the RPA on a reaction (on r2SCAN's orbitals) run on Mg4SiS6 in Cc finished: RPA reaction energy for release of solid S = 1.05 eV per S atom
the RPA on a reaction (on r2SCAN's orbitals) run on Hg2ZnS3 in Cmc2_1 finished: RPA reaction energy for release of solid S = 0.38 eV per S atom
the RPA on a reaction (on r2SCAN's orbitals) run on Ag3PS4 in Pmn2_1 finished: RPA reaction energy for release of solid S = 0.46 eV per S atom
the RPA on a reaction (on r2SCAN's orbitals) run on PtS in P42/mmc finished: RPA reaction energy for release of solid S = 0.87 eV per S atom
the RPA on a reaction (on r2SCAN's orbitals) run on TiP2S6 in Fdd2 finished: RPA reaction energy for release of solid S = 0.38 eV per S atom
the RPA on a reaction (on r2SCAN's orbitals) run on AgHg2GaS4 in I-42m finished: RPA reaction energy for release of solid S = 0.37 eV per S atom